According to PBE+U, C12 Gd2 Rh5 Y6 (space group C2/m) has a mean atomic volume of 14.9 Å³/atom.

According to HSE06@PBE, Cs4Au6S5 (space group P31m) has a theoretical minimum direct energy gap of 3.161 eV.